Computed values

HSE06 on r2SCAN geometries run on glassy InGaZnO4, Zn atom (neighbours O at 1.89, 1.91, 1.99 and 2.14 Å; nearest metal Zn at 2.83 Å; 2.48 Å from the defect) at an O vacancy (charge +2; the missing O was bonded to 1 In and 2 Zn; nearest metals In at 2.2 Å, Zn at 2.4 Å, Zn at 2.5 Å, Ga at 2.7 Å and Ga at 2.8 Å) (remark: such values missed their lab check; a learned potential made the glass) finished: zinc-67 quadrupolar coupling C_Q = 28.6 MHz, η_Q = 0.27
HSE06 run on alpha-quartz SiO2 in No. 154, Ge atom occupying a Si lattice site, charge -1, spin 1/2, about C1 symmetry, nucleus: O with 1 Si at 1.59 Å and 1 Ge at 1.80 Å, 1.8 Å from the atom with the most spin (remark: a lower, rearranged state exists) finished: oxygen-17 hyperfine interaction tensor eigenvalue closest to zero = -37.3 MHz, ¹⁷O HFC principal value A_ii (second largest in magnitude) = -37.6 MHz, ¹⁷O principal hyperfine coupling constant (largest in magnitude) = -51.6 MHz, core contribution to the ¹⁷O Fermi contact term = 2.70 MHz